{"compound": "triclinic Hg3STe2", "space_group": "P1", "method": "hybrid DFT (HSE06)", "calculated smallest direct gap [eV]": 1.149}
{"compound": "tetragonal Hf5ScRh4", "space_group": "P4/mmm", "method": "DFT (PBEsol)", "formation energy [eV/atom]": -0.66}
{"compound": "tetragonal Cu2HgSnS4", "space_group": "I-4", "method": "PET-MAD-S 1.6 (machine-learned potential)", "formation energy [eV/atom]": -0.40}
{"compound": "rhombohedral MgVBr6", "space_group": "R-3", "method": "HSEsol", "remark": "doubtful: the run may have ended in a false, metastable or unconverged electronic or spin state", "largest spin moment on one atom [μB]": 1.650}
{"compound": "orthorhombic CuAg5", "space_group": "Cmmm", "method": "optB88-vdW", "calculated band gap [eV]": 0.00}
{"compound": "tetragonal MgNi2Ga", "space_group": "P4/mmm", "method": "hybrid DFT (HSE06)", "remark": "doubtful: it includes the strain energy of another functional's geometry", "energy relative to the Fm-3m order [meV/atom]": 10.49}
{"compound": "orthorhombic ZrTa3Si2", "space_group": "Fmm2", "method": "MACE-MPA-0 (machine-learned potential)", "bulk modulus [GPa]": 202}
{"compound": "hexagonal Hf3RhCo2Al3", "space_group": "P-62m", "method": "DFT (r2SCAN)", "volume [Å³/atom]": 15.7}
{"compound": "orthorhombic BaPbSn2O6", "space_group": "Amm2", "system": "biaxially strained by -0.5% in the (001) plane", "method": "DFT (r2SCAN)", "energy relative to the unstrained cell [meV/atom]": 0.701, "mean in-plane stress, positive in tension [GPa]": -1.328}
{"compound": "trigonal Nb4Mo3Ru2", "space_group": "P-3m1", "method": "DFT (PBEsol)", "remark": "without LO-TO splitting", "highest zone-center phonon frequency [cm-1]": 232}
{"compound": "hexagonal TiMnIr6", "space_group": "P-6m2", "method": "DFT (PBEsol)", "bulk modulus [GPa]": 299}
{"compound": "tetragonal CaPdBN", "space_group": "P4/nmm", "system": "+3% equibiaxial strain in (110), other strain components zero", "method": "DFT (r2SCAN)", "mean in-plane stress, positive in tension [GPa]": 8.374}
{"compound": "YNiO2", "space_group": "P4/mmm", "system": "on the lattice of LaNiO2", "method": "DFT (r2SCAN)", "remark": "doubtful", "bulk modulus [GPa]": 100}
{"compound": "orthorhombic CaPb2Te3", "space_group": "Immm", "method": "TASK", "hole mass (harmonic mean over directions) [m_e]": 0.208}
{"compound": "InNi4Ga3", "space_group": "R-3m", "system": "+4.5% uniaxial strain along [11-20]", "method": "DFT (r2SCAN)", "volume [Å³/atom]": 13.0}
{"compound": "cubic Li2ZnTi3O8", "space_group": "P2_13", "system": "biaxially strained by +1.6% in the (001) plane", "method": "PET-MAD-S 1.6 (machine-learned potential)", "volume [Å³/atom]": 10.5}
{"compound": "Sc5Al3", "space_group": "I4/mcm", "method": "PET-OMat-S (machine-learned potential)", "bulk modulus [GPa]": 65}
{"compound": "Ti3CrCN", "space_group": "Amm2", "method": "PBEsol+DMFT", "largest lasting moment of a d shell in the paramagnet [μB]": 0.503, "largest instantaneous moment of a d shell [μB]": 2.027, "mass enhancement of the quasiparticles": 1.433}
{"compound": "NbTe2", "space_group": "P63/mmc", "system": "+2% biaxial strain in the (0001) plane", "method": "vdW-DF2", "density of states within about 0.4 eV of the Fermi level [states/eV per atom]": 0.711}
{"compound": "monoclinic In2CdTe2", "space_group": "P2_1/m", "method": "PET-OMAD-S (machine-learned potential)", "remark": "without LO-TO splitting", "highest zone-center phonon frequency [cm-1]": 138}
{"compound": "MnFe3In4", "space_group": "P4/mmm", "method": "SOGGA11", "net magnetic moment [μB/atom]": 1.30}
{"compound": "orthorhombic Fe3Pt", "space_group": "Cmmm", "system": "at the lattice parameters of Fe3Ni", "method": "DFT (LDA)", "net magnetic moment [μB/atom]": 1.64, "lab value": "unstrained Fe3Pt (Cu3Au (L1_2) type, ordered, Pm-3m): saturation moment per atom 2.2 μB (extrapolated to 0 K, magnetization)"}
{"compound": "triclinic ordered BeSiP1.5As0.5", "space_group": "P1", "system": "ordered, space group P1, 58% unlike pairs", "method": "DFT (r2SCAN)", "formation energy [eV/atom]": -0.37}
{"compound": "orthorhombic Zr2NbB4", "space_group": "Immm", "method": "DFT (PBEsol)", "volume [Å³/atom]": 11.3}